{"compound": "monoclinic La8Cu2Au", "space_group": "C2/m, no. 12", "method": "r2SCAN", "interband ε2 (3 eV)": 7.7, "interband ε2 (5 eV)": 4.8}